Computed values

r2SCAN+rVV10 and r2SCAN run on BaSiTe3 (space group P-1) finished: band center of the strongest IR absorption = 336 cm^-1, integrated molar absorption coefficient of the strongest IR band = 435 km/mol, total infrared absorption intensity = 1110 km/mol, highest polar longitudinal optical phonon frequency = 400 cm^-1
DFT-r2SCAN run on CdPt3O6 (space group Cmmm), at 300 K finished: lattice contribution to the thermal conductivity parallel to a = 40 W/m-K, κL,b = 34 W/m-K, κL along c = 52 W/m-K
DFT-r2SCAN run on Ca3MoN3 (space group Cmcm) finished: mean onsite force constant of the calcium atoms = 110 N/m, mean onsite force constant of the molybdenum atoms = 400 N/m, mean onsite force constant of the nitrogen atoms = 167 N/m
DFT-r2SCAN run on Fe4Ga (space group I4/m) finished: per cent change in a-axis length for a unit-cell volume change of 1 per cent = 0.32, axial strain εc (%) at a volume strain of 1% = 0.36